magnesium monoxide [#225], H-Al pair ($\mathrm{H_{i}}$–$\mathrm{Al_{Mg}}$), charge +1, spin 1/2, about Cs symmetry, nucleus: Mg with 1 H at 1.87 Å and 6 O at 2.07 to 2.20 Å, 1.87 Å from the atom with the most spin, mean of 2 alike
functional: PBEsol on HSE06 geometries
remark: this charge is never the stable one
magnesium-25 quadrupole coupling constant eQV_zz/h: -1.76 MHz
local spin population from Voronoi analysis: 0.002 electrons

alpha-aluminum(III) oxide [#167], H-Zn pair ($\mathrm{H_{i}}$–$\mathrm{Zn_{Al}}$), charge +2, spin 1, about C1 symmetry, nucleus: Zn with 3 O at 1.86 to 1.89 Å, part of the defect, 3.12 Å from the atom with the most spin
functional: r2SCAN on HSE06 geometries
⁶⁷Zn quadrupolar coupling constant C$_Q$: 45.9 MHz
local spin population from Voronoi analysis: 0.001 electrons